How well do first-principles methods describe G-phase Nb6Co16Si7?

Lattice constant a
- calculated, PBE: 11.19 Å
- expt.: 11.235 Å (Mg6Cu16Si7 type)
- expt.: 11.251 Å (Th6Mn23 type (G phase))